Calculated properties

According to rev-vdW-DF2 with spin-orbit coupling, the bilayer with ZrS$_2$ below and ZrSSe above, AbC BaC stacking, ZrSSe layered Se-Zr-S from the bottom (registry given bottom first, anions in caps, strained to a shared lattice constant a) (remark: not checked against measurements) has a valence band maximum relative to the vacuum above (at Γ) of -5.835 eV, a share of the valence band maximum on layer 1 from the bottom of 0.00 %, a share of the valence band maximum on layer 2 from the bottom of 100 %, a conduction band minimum relative to the vacuum above (at M) of -5.511 eV, a share of the conduction band minimum on layer 1 from the bottom of 98 % and a share of the conduction band minimum on layer 2 from the bottom of 2 %.
At the PBEsol with spin-orbit coupling level, an α-In2Se3-type monolayer of Ga2SSe2 (S-Ga-Se-Ga-Se from the bottom) (the polar form is the one with its fourfold metal below, in the reversed form with its fourfold metal above, on the polar form's lattice) (remark: not checked against measurements) shows a valence band maximum relative to the vacuum above (at Γ) of -4.721 eV and a conduction band minimum relative to the vacuum above (at Γ) of -3.600 eV.
At the HSE06 on r2SCAN+rVV10 geometries level, a parallel bilayer of CdI2-type PbCl2 in AbC AbC stacking (sites lettered from the bottom, anions in capitals) (remark: not checked against measurements) shows a valence band maximum relative to the vacuum above (at K) of -7.895 eV, a share of the valence band maximum on layer 1 from the bottom of 50 %, a share of the valence band maximum on layer 2 from the bottom of 50 %, a conduction band minimum relative to the vacuum above (at Γ) of -4.022 eV, a share of the conduction band minimum on layer 1 from the bottom of 50 % and a share of the conduction band minimum on layer 2 from the bottom of 50 %.
At the DFT-LDA level, a bilayer of GaSe-type Ga2SSe (Se-Ga-Ga-S from the bottom) on HfS2 in AbC BaaB stacking (sites lettered from the bottom, anions in capitals, strained to a common lattice) (remark: not checked against measurements) shows a valence band maximum relative to the vacuum above of -6.233 eV and a conduction band minimum relative to the vacuum above of -5.640 eV.
According to DFT-LDA, WSe$_2$, 6 layers, stacking sequence AbA/BcB/CaC/AbA/CaC/AbA (bottom-up stacking notation, uppercase anions) (remark: not checked against measurements) has a valence band maximum relative to the vacuum above of -5.101 eV and a conduction band minimum relative to the vacuum above of -4.179 eV.
According to GGA-PBEsol, 2D Pb$_2$SSe (SnS prototype), top Pb+S, bottom Pb+Se (energy-minimized from a polar starting model) (remark: not checked against measurements; it has no polar well) has a valence band maximum relative to the vacuum above of -4.320 eV.
At the rev-vdW-DF2 with spin-orbit coupling level, AbBcBbA BcCaCcB-stacked bilayer MoSi$_2$N$_4$ with parallel layer orientation (under 2 GPa of vertical compressive stress, atomic planes lettered upward, capitals mark anions) (remark: not checked against measurements) shows a valence band maximum relative to the vacuum above (at Γ) of -5.319 eV, a share of the valence band maximum on layer 1 from the bottom of 94 %, a share of the valence band maximum on layer 2 from the bottom of 6 %, a conduction band minimum relative to the vacuum above (at K) of -3.818 eV, a share of the conduction band minimum on layer 1 from the bottom of 0.00 % and a share of the conduction band minimum on layer 2 from the bottom of 100 %.
According to r²SCAN, AlGaSe$_2$Te monolayer (α-In$_2$Se$_3$ type, Se-Al-Te-Ga-Se bottom to top) (top-tetrahedral reversed form strained to the lattice of the bottom-tetrahedral polar form) (remark: not checked against measurements; the polar form is unstable) has a valence band maximum relative to the vacuum above of -4.416 eV and a conduction band minimum relative to the vacuum above of -4.034 eV.
At the rev-vdW-DF2 level, a bilayer of H-MoSeTe (Se-Mo-Te from the bottom) on H-MoSeTe (Te-Mo-Se from the bottom) in AbA BcB stacking (bottom-up stacking notation, uppercase anions) (remark: not checked against measurements) shows a valence band maximum relative to the vacuum above of -4.396 eV and a conduction band minimum relative to the vacuum above of -3.797 eV.
According to r2SCAN+rVV10, AbbA/CaB-stacked PtSSe over GaS (Se, Pt and S planes from the bottom up) (registry given bottom first, anions in caps, strained to a shared lattice constant a) (remark: not checked against measurements) has a valence band maximum relative to the vacuum above (at 0.20 of the way from Γ to K) of -6.634 eV, a share of the valence band maximum on layer 1 from the bottom of 10 %, a share of the valence band maximum on layer 2 from the bottom of 90 %, a conduction band minimum relative to the vacuum above (at 0.77 of the way from Γ to K) of -4.903 eV, a share of the conduction band minimum on layer 1 from the bottom of 1 % and a share of the conduction band minimum on layer 2 from the bottom of 99 %.
According to optB86b-vdW, a bilayer of H-WSTe (Te-W-S from the bottom) on H-WSTe (S-W-Te from the bottom) in AbA BcB stacking (bottom-up stacking notation, uppercase anions) (remark: not checked against measurements) has a valence band maximum relative to the vacuum above of -5.894 eV and a conduction band minimum relative to the vacuum above of -4.800 eV.
According to HSE06 on r2SCAN+rVV10 geometries, a 4-layer stack of WSi2N4 in AbBcBbA BcCaCcB CaAbAaC BcCaCcB stacking (bottom-up stacking notation, uppercase anions) (remark: not checked against measurements) has a valence band maximum relative to the vacuum above (at Γ) of -5.420 eV, a share of the valence band maximum on layer 1 from the bottom of 90 %, a share of the valence band maximum on layer 2 from the bottom of 10 %, a share of the valence band maximum on layer 3 from the bottom of 0.00 %, a share of the valence band maximum on layer 4 from the bottom of 0.00 % and a conduction band minimum relative to the vacuum above (at K) of -2.955 eV.
According to DFT-LDA, a bilayer of GaSe-type In2SeTe (Te-In-In-Se from the bottom) on GaSe-type In2SeTe (Se-In-In-Te from the bottom) in AbbA BaaB stacking (sites lettered from the bottom, anions in capitals) (remark: not checked against measurements) has a valence band maximum relative to the vacuum above of -5.605 eV and a conduction band minimum relative to the vacuum above of -4.793 eV.
At the optB86b-vdW level, a vdW heterobilayer (top layer MgBr$_2$, bottom layer ZrSe$_2$, 0° twist, AbC AbC stacking) (registry given bottom first, anions in caps, strained to a shared lattice constant a) (remark: not checked against measurements) shows a valence band maximum relative to the vacuum above of -5.623 eV and a conduction band minimum relative to the vacuum above of -5.145 eV.
At the DFT-LDA level, a bilayer of α-In2Se3-type Al2Te3 (fourfold side down) in AbBcA BaAcB stacking (bottom-up stacking notation, uppercase anions) (remark: not checked against measurements; rough, as the gap is nearly or fully closed) shows a valence band maximum relative to the vacuum above of -5.699 eV and a conduction band minimum relative to the vacuum above of -5.686 eV.
At the r2SCAN+rVV10 level, a bilayer of GaSe-type GaInS2 (S-Ga-In-S from the bottom) on SnS2 in AbC BccB stacking (registry given bottom first, anions in caps, strained to a shared lattice constant a) (remark: not checked against measurements) shows a valence band maximum relative to the vacuum above (at 0.28 of the way from Γ to K) of -6.806 eV, a share of the valence band maximum on layer 1 from the bottom of 8 %, a share of the valence band maximum on layer 2 from the bottom of 92 %, a conduction band minimum relative to the vacuum above (at M) of -5.631 eV, a share of the conduction band minimum on layer 1 from the bottom of 98 % and a share of the conduction band minimum on layer 2 from the bottom of 2 %.
According to r2SCAN+rVV10, GaInS$_2$Se monolayer (α-In$_2$Se$_3$ type, S-Ga-Se-In-S bottom to top) (relaxed from a polar start, tetrahedral metal below and octahedral metal above) (remark: not checked against measurements; another form is lower than the polar one) has a valence band maximum relative to the vacuum above (at 0.17 of the way from Γ to M) of -6.808 eV and a conduction band minimum relative to the vacuum above (at Γ) of -5.958 eV.
At the rev-vdW-DF2 with spin-orbit coupling level, a CdI$_2$-type ZnBr$_2$ layer stacked antiparallel on ZrSe$_2$ in the AbC AcB configuration (registry given bottom first, anions in caps, strained to a shared lattice constant a) (remark: not checked against measurements) shows a valence band maximum relative to the vacuum above (at Γ) of -5.432 eV, a share of the valence band maximum on layer 1 from the bottom of 100 %, a share of the valence band maximum on layer 2 from the bottom of 0.00 %, a conduction band minimum relative to the vacuum above (at M) of -5.206 eV, a share of the conduction band minimum on layer 1 from the bottom of 99 % and a share of the conduction band minimum on layer 2 from the bottom of 1 %.
According to DFT-LDA, a bilayer of BiTeI (I-Bi-Te from the bottom) on BiTeI (Te-Bi-I from the bottom) in AbC AcB stacking (bottom-up stacking notation, uppercase anions) (remark: not checked against measurements) has a valence band maximum relative to the vacuum above of -5.634 eV and a conduction band minimum relative to the vacuum above of -4.306 eV.
According to rev-vdW-DF2, a bilayer of GaSe-type GaInSe2 (Se-In-Ga-Se from the bottom) on ZrSe2 in AbC AbbA stacking (registry given bottom first, anions in caps, strained to a shared lattice constant a) (remark: not checked against measurements) has a valence band maximum relative to the vacuum above of -5.613 eV and a conduction band minimum relative to the vacuum above of -5.017 eV.
According to r2SCAN+rVV10, a bilayer of GaSe-type Ga2SSe (S-Ga-Ga-Se from the bottom) on GaS in AbbA BccB stacking (sites lettered from the bottom, anions in capitals, strained to a common lattice) (remark: not checked against measurements) has a valence band maximum relative to the vacuum above (at 0.14 of the way from Γ to K) of -5.919 eV, a share of the valence band maximum on layer 1 from the bottom of 52 %, a share of the valence band maximum on layer 2 from the bottom of 48 %, a conduction band minimum relative to the vacuum above (at M) of -3.642 eV, a share of the conduction band minimum on layer 1 from the bottom of 56 % and a share of the conduction band minimum on layer 2 from the bottom of 44 %.
At the HSE06 on r2SCAN+rVV10 geometries level, an antiparallel bilayer of MoGe2N4 in AbBcBbA CbBaBbC stacking (bottom-up stacking notation, uppercase anions) (remark: not checked against measurements) shows a valence band maximum relative to the vacuum above (at Γ) of -5.840 eV, a share of the valence band maximum on layer 1 from the bottom of 50 %, a share of the valence band maximum on layer 2 from the bottom of 50 %, a conduction band minimum relative to the vacuum above (at K) of -4.472 eV, a share of the conduction band minimum on layer 1 from the bottom of 50 % and a share of the conduction band minimum on layer 2 from the bottom of 50 %.
According to HSE06 on r2SCAN+rVV10 geometries, a bilayer of GaSe-type GaInSe2 (Se-In-Ga-Se from the bottom) on GaSe-type GaInSe2 (Se-Ga-In-Se from the bottom) in AbbA CbbC stacking (sites lettered from the bottom, anions in capitals) (remark: not checked against measurements) has a valence band maximum relative to the vacuum above (at 0.18 of the way from Γ to K) of -5.964 eV, a share of the valence band maximum on layer 1 from the bottom of 50 %, a share of the valence band maximum on layer 2 from the bottom of 50 %, a conduction band minimum relative to the vacuum above (at Γ) of -4.039 eV, a share of the conduction band minimum on layer 1 from the bottom of 50 % and a share of the conduction band minimum on layer 2 from the bottom of 50 %.
At the optB86b-vdW level, an antiparallel bilayer of H-WTe2 in AbA CbC stacking (sites lettered from the bottom, anions in capitals) (remark: not checked against measurements) shows a valence band maximum relative to the vacuum above of -4.860 eV and a conduction band minimum relative to the vacuum above of -3.723 eV.
At the GGA-PBEsol level, α-In$_2$Se$_3$-like monolayer Al$_2$O$_3$ (relaxed from a polar start, tetrahedral metal below and octahedral metal above) (remark: not checked against measurements; another form is lower than the polar one) shows a valence band maximum relative to the vacuum above of -8.702 eV and a conduction band minimum relative to the vacuum above of -6.254 eV.
At the rev-vdW-DF2 with spin-orbit coupling level, a 6-layer stack of BN in Ab Bc Ca Bc Ab Bc stacking (sites lettered from the bottom, anions in capitals) (remark: not checked against measurements) shows a valence band maximum relative to the vacuum above (at K) of -5.905 eV, a share of the valence band maximum on layer 1 from the bottom of 100 %, a share of the valence band maximum on layer 2 from the bottom of 0.00 %, a share of the valence band maximum on layer 3 from the bottom of 0.00 %, a share of the valence band maximum on layer 4 from the bottom of 0.00 % and a share of the valence band maximum on layer 5 from the bottom of 0.00 %.
At the r2SCAN+rVV10 level, the bilayer with ZrS$_2$ below and SnSSe above, AbC BaC stacking, SnSSe layered Se-Sn-S from the bottom (registry given bottom first, anions in caps, strained to a shared lattice constant a) (remark: not checked against measurements) shows a valence band maximum relative to the vacuum above (at Γ) of -6.581 eV, a share of the valence band maximum on layer 1 from the bottom of 0.00 %, a share of the valence band maximum on layer 2 from the bottom of 100 %, a conduction band minimum relative to the vacuum above (at M) of -5.581 eV, a share of the conduction band minimum on layer 1 from the bottom of 85 % and a share of the conduction band minimum on layer 2 from the bottom of 15 %.
According to DFT-LDA, a bilayer of MoSiGeN4 (N-Si-N-Mo-N-Ge-N from the bottom) on WSi2N4 in AbBcBbA CbBaBbC stacking (registry given bottom first, anions in caps, strained to a shared lattice constant a) (remark: not checked against measurements) has a valence band maximum relative to the vacuum above of -5.823 eV and a conduction band minimum relative to the vacuum above of -4.498 eV.
According to rev-vdW-DF2 with spin-orbit coupling, a parallel bilayer of GaSe-type GaTe in AbbA BccB stacking (sites lettered from the bottom, anions in capitals) (remark: not checked against measurements) has a valence band maximum relative to the vacuum above (at 0.12 of the way from Γ to K) of -5.010 eV, a share of the valence band maximum on layer 1 from the bottom of 46 %, a share of the valence band maximum on layer 2 from the bottom of 54 %, a conduction band minimum relative to the vacuum above (at 0.08 of the way from M to K) of -4.237 eV, a share of the conduction band minimum on layer 1 from the bottom of 70 % and a share of the conduction band minimum on layer 2 from the bottom of 30 %.
According to r2SCAN+rVV10, a bilayer of MoSiGeN4 (N-Ge-N-Mo-N-Si-N from the bottom) on MoSiGeN4 (N-Si-N-Mo-N-Ge-N from the bottom) in AbBcBbA BaAcAaB stacking (bottom-up stacking notation, uppercase anions) (remark: not checked against measurements) has a valence band maximum relative to the vacuum above (at Γ) of -5.156 eV, a share of the valence band maximum on layer 1 from the bottom of 50 %, a share of the valence band maximum on layer 2 from the bottom of 50 %, a conduction band minimum relative to the vacuum above (at K) of -3.806 eV, a share of the conduction band minimum on layer 1 from the bottom of 50 % and a share of the conduction band minimum on layer 2 from the bottom of 50 %.
At the HSE06 on r2SCAN+rVV10 geometries level, a bilayer of ZrSSe (S-Zr-Se from the bottom) on HfSe2 in AbC BcA stacking (sites lettered from the bottom, anions in capitals, strained to a common lattice) (remark: not checked against measurements) shows a valence band maximum relative to the vacuum above (at Γ) of -6.169 eV, a share of the valence band maximum on layer 1 from the bottom of 99 %, a share of the valence band maximum on layer 2 from the bottom of 1 %, a conduction band minimum relative to the vacuum above (at M) of -5.101 eV, a share of the conduction band minimum on layer 1 from the bottom of 36 % and a share of the conduction band minimum on layer 2 from the bottom of 64 %.
At the r2SCAN+rVV10 level, a bilayer of boron phosphide on WSSe (S-W-Se from the bottom) in AbA Ba stacking (sites lettered from the bottom, anions in capitals, strained to a common lattice) (remark: not checked against measurements) shows a valence band maximum relative to the vacuum above (at K) of -5.246 eV, a share of the valence band maximum on layer 1 from the bottom of 100 %, a share of the valence band maximum on layer 2 from the bottom of 0.00 %, a conduction band minimum relative to the vacuum above (at K) of -4.218 eV, a share of the conduction band minimum on layer 1 from the bottom of 5 % and a share of the conduction band minimum on layer 2 from the bottom of 95 %.